According to r2SCAN, Mn2FeGeO8H (Pm) has a formation energy of -1.8 eV per atom.
According to r2SCAN, AuHf (P4/nmm) has a volume of 19 Å³ per atom.
According to r2SCAN, LaBe2Si2 (I4/mmm) has a volume of 16 Å³ per atom.
According to r2SCAN+rVV10, EuGa2O4 (C2221) has a volume of 15 Å³ per atom.
According to r2SCAN+rVV10, SnPbTl2S4 (Cc) has a net magnetic moment of 0.0 μB per atom.
At the r2SCAN level, RbPoF5 (I4mm) shows a formation energy of -2.5 eV per atom.
At the G0W0@r2SCAN level, germanium diphosphide (Pbam) (gap: G0W0, wavelength: 589, thickness: 500) shows a theoretical band gap by G0W0 to which the spectrum is moved of 2.03 eV.
At the r2SCAN level, MgScB (P63/mmc) (spin-paired calculation) shows a formation energy of -0.4 eV per atom.
At the r2SCAN level, RhY4LiSi4 (P21/m) shows a spin polarisation of the current, negative for the minority spin of 11 %.
According to r2SCAN, Co4KS4 (I4/mmm) (remark: the magnetic order is undecided) has a net magnetic moment of 0.0 μB per atom.
At the G0W0@r2SCAN level, MoSI (F-43m) (start: r²SCAN) shows a least direct gap by G0W0 from r2SCAN of 1.72 eV and an excess of the least direct gap over the band gap by G0W0 from r2SCAN of 0.06 eV.
At the PBE level, VTi2BN2 (Cmcm) (spin-paired calculation) shows a density of 5.43 g/cm³, a cohesive energy of 6.89 eV/atom and a states at Fermi level of 0.37 per eV per atom.